Relaxed structures from a DFT study of the step AlMe2(OiPr) → AlMe(OiPr)* + Me* on bare Ru(0001)

They can include metastable forms, forms that only their symmetry keeps from distorting, and reference structures, such as a clean host or a free molecule. Many lattices were held, and may come from another functional. Learned potentials proposed many of the starting structures, and made any amorphous part.

A slab (1 Al, 5 C, 13 H, 1 O and 64 Ru atoms), relaxed in r2SCAN+rVV10 with the first 32 atoms held:
84
Lattice="10.788 0 0 -5.394 9.3427 0 0 0 21" pbc="T T F"
Ru 0 1.557 4.75
Ru 2.697 1.557 4.75
Ru 5.394 1.557 4.75
Ru 8.091 1.557 4.75
Ru -1.348 3.893 4.75
Ru 1.348 3.893 4.75
Ru 4.045 3.893 4.75
Ru 6.743 3.893 4.75
Ru -2.697 6.228 4.75
Ru 0 6.228 4.75
Ru 2.697 6.228 4.75
Ru 5.394 6.228 4.75
Ru -4.045 8.564 4.75
Ru -1.348 8.564 4.75
Ru 1.348 8.564 4.75
Ru 4.045 8.564 4.75
Ru 1.348 0.779 6.876
Ru 4.045 0.779 6.876
Ru 6.743 0.779 6.876
Ru 9.44 0.779 6.876
Ru 0 3.114 6.876
Ru 2.697 3.114 6.876
Ru 5.394 3.114 6.876
Ru 8.091 3.114 6.876
Ru -1.348 5.45 6.876
Ru 1.348 5.45 6.876
Ru 4.045 5.45 6.876
Ru 6.743 5.45 6.876
Ru -2.697 7.786 6.876
Ru 0 7.786 6.876
Ru 2.697 7.786 6.876
Ru 5.394 7.786 6.876
Ru 0.015 1.547 8.997
Ru 5.402 1.55 8.982
Ru 8.106 1.55 8.987
Ru 2.696 1.558 9.011
Ru -1.342 3.891 9.002
Ru 1.361 3.883 9.002
Ru 4.049 3.888 9
Ru 6.753 3.89 8.998
Ru -2.697 6.23 8.994
Ru 0.007 6.23 9.01
Ru 2.708 6.225 8.98
Ru 5.401 6.219 9.005
Ru -4.026 8.559 9.009
Ru -1.344 8.555 9.002
Ru 1.358 8.558 9.008
Ru 4.048 8.569 8.984
Ru 1.349 0.764 11.046
Ru 4.04 0.798 11.046
Ru 9.439 0.767 11.05
Ru 2.737 3.104 11.046
Ru 5.404 3.104 11.048
Ru 8.058 3.083 11.045
Ru 6.732 5.447 11.046
Ru 4.054 5.46 11.05
Ru -2.722 7.786 11.047
Ru 6.756 0.838 11.058
Ru 0.007 3.134 11.076
Ru -1.334 5.417 11.067
Ru 1.345 5.418 11.066
Ru -0.02 7.799 11.105
Ru 2.749 7.757 11.059
Ru 5.387 7.785 11.05
C -0.006 4.661 12.767
H -0.013 3.654 13.239
H -0.917 5.189 13.15
H 0.864 5.21 13.197
Al 1.673 8.694 13.179
O 0.072 7.87 13.275
H 3.803 0.668 13.409
H -1.917 7.552 13.614
C -1.068 8.03 14.138
C 4.007 0.15 14.361
H 8.834 0.224 14.795
H 4.836 0.667 14.854
C 2.463 9.091 14.925
H 3.108 0.258 14.976
H -0.557 6.249 15.255
C -0.804 7.297 15.44
H 7.235 0.42 15.527
H 2.615 8.171 15.501
H 0.031 7.761 15.974
H -1.689 7.337 16.081

A slab (1 Al, 5 C, 13 H, 1 O and 64 Ru atoms), relaxed in rev-vdW-DF2 with the first 32 atoms held:
84
Lattice="10.788 0 0 -5.394 9.3427 0 0 0 21" pbc="T T F"
Ru 0 1.557 4.75
Ru 2.697 1.557 4.75
Ru 5.394 1.557 4.75
Ru 8.091 1.557 4.75
Ru -1.348 3.893 4.75
Ru 1.348 3.893 4.75
Ru 4.045 3.893 4.75
Ru 6.743 3.893 4.75
Ru -2.697 6.228 4.75
Ru 0 6.228 4.75
Ru 2.697 6.228 4.75
Ru 5.394 6.228 4.75
Ru -4.045 8.564 4.75
Ru -1.348 8.564 4.75
Ru 1.348 8.564 4.75
Ru 4.045 8.564 4.75
Ru 1.348 0.779 6.876
Ru 4.045 0.779 6.876
Ru 6.743 0.779 6.876
Ru 9.44 0.779 6.876
Ru 0 3.114 6.876
Ru 2.697 3.114 6.876
Ru 5.394 3.114 6.876
Ru 8.091 3.114 6.876
Ru -1.348 5.45 6.876
Ru 1.348 5.45 6.876
Ru 4.045 5.45 6.876
Ru 6.743 5.45 6.876
Ru -2.697 7.786 6.876
Ru 0 7.786 6.876
Ru 2.697 7.786 6.876
Ru 5.394 7.786 6.876
Ru 0.012 1.547 9.001
Ru 2.696 1.559 9.016
Ru 5.4 1.551 8.987
Ru 8.104 1.552 8.993
Ru -1.345 3.891 9.008
Ru 1.36 3.884 9.007
Ru 4.047 3.889 9.006
Ru 6.753 3.891 9.002
Ru -2.698 6.23 8.998
Ru 0.005 6.231 9.017
Ru 2.707 6.225 8.987
Ru 5.399 6.22 9.01
Ru -4.029 8.56 9.015
Ru -1.345 8.555 9.008
Ru 1.356 8.557 9.012
Ru 4.048 8.568 8.99
Ru 1.349 0.767 11.062
Ru 4.038 0.798 11.06
Ru 6.754 0.83 11.071
Ru 9.44 0.771 11.066
Ru 0.005 3.13 11.09
Ru 2.735 3.103 11.063
Ru 5.403 3.107 11.062
Ru 8.058 3.086 11.063
Ru -1.34 5.421 11.083
Ru 1.348 5.422 11.081
Ru 6.734 5.447 11.062
Ru 4.053 5.456 11.066
Ru -2.72 7.785 11.062
Ru -0.021 7.801 11.124
Ru 2.743 7.759 11.072
Ru 5.388 7.786 11.066
C -0.005 4.657 12.777
H -0.009 3.638 13.248
H -0.925 5.182 13.168
H 0.872 5.209 13.212
Al 1.702 8.702 13.214
O 0.078 7.882 13.301
H 3.847 0.709 13.463
H -1.928 7.584 13.624
C -1.07 8.042 14.169
C 4.018 0.166 14.418
H 8.883 0.223 14.833
H 4.845 0.666 14.95
H 3.096 0.273 15.015
C 2.497 9.105 14.97
H -0.597 6.216 15.255
C -0.829 7.272 15.461
H 7.269 0.459 15.558
H 2.628 8.182 15.562
H 0.012 7.711 16.023
H -1.728 7.313 16.096

A slab (1 Al, 5 C, 13 H, 1 O and 64 Ru atoms), relaxed in PBEsol with the first 32 atoms held:
84
Lattice="10.788 0 0 -5.394 9.3427 0 0 0 21" pbc="T T F"
Ru 0 1.557 4.75
Ru 2.697 1.557 4.75
Ru 5.394 1.557 4.75
Ru 8.091 1.557 4.75
Ru -1.348 3.893 4.75
Ru 1.348 3.893 4.75
Ru 4.045 3.893 4.75
Ru 6.743 3.893 4.75
Ru -2.697 6.228 4.75
Ru 0 6.228 4.75
Ru 2.697 6.228 4.75
Ru 5.394 6.228 4.75
Ru -4.045 8.564 4.75
Ru -1.348 8.564 4.75
Ru 1.348 8.564 4.75
Ru 4.045 8.564 4.75
Ru 1.348 0.779 6.876
Ru 4.045 0.779 6.876
Ru 6.743 0.779 6.876
Ru 9.44 0.779 6.876
Ru 0 3.114 6.876
Ru 2.697 3.114 6.876
Ru 5.394 3.114 6.876
Ru 8.091 3.114 6.876
Ru -1.348 5.45 6.876
Ru 1.348 5.45 6.876
Ru 4.045 5.45 6.876
Ru 6.743 5.45 6.876
Ru -2.697 7.786 6.876
Ru 0 7.786 6.876
Ru 2.697 7.786 6.876
Ru 5.394 7.786 6.876
Ru 0.013 1.546 8.977
Ru 5.4 1.55 8.964
Ru 2.696 1.558 8.992
Ru 8.106 1.552 8.969
Ru -1.344 3.89 8.981
Ru 1.363 3.883 8.982
Ru 4.048 3.889 8.981
Ru 6.754 3.891 8.979
Ru -2.697 6.23 8.974
Ru 0.006 6.232 8.99
Ru 2.708 6.225 8.962
Ru 5.401 6.219 8.985
Ru -4.027 8.559 8.989
Ru -1.344 8.554 8.987
Ru 1.356 8.557 8.988
Ru 4.048 8.568 8.966
Ru 1.349 0.762 11.01
Ru 4.038 0.801 11.015
Ru 6.756 0.835 11.02
Ru 9.437 0.765 11.015
Ru 0.007 3.135 11.041
Ru 2.739 3.103 11.012
Ru 5.404 3.106 11.011
Ru 8.055 3.084 11.011
Ru -1.334 5.416 11.035
Ru 1.344 5.416 11.034
Ru 6.733 5.447 11.01
Ru 4.054 5.457 11.013
Ru -2.724 7.784 11.015
Ru 2.747 7.76 11.022
Ru 5.387 7.786 11.013
Ru -0.019 7.801 11.075
C -0.003 4.662 12.668
H -0.009 3.639 13.147
H -0.928 5.198 13.063
H 0.88 5.219 13.105
Al 1.681 8.7 13.142
O 0.065 7.862 13.215
H 3.832 0.697 13.336
H -1.943 7.589 13.515
C -1.079 8.042 14.066
C 4.026 0.164 14.299
H 8.822 0.21 14.795
H 4.874 0.668 14.798
H 3.121 0.295 14.916
C 2.438 9.08 14.912
H -0.642 6.221 15.165
C -0.855 7.284 15.36
H 7.197 0.418 15.505
H 2.572 8.148 15.489
H -0.002 7.714 15.914
H -1.75 7.347 16.001
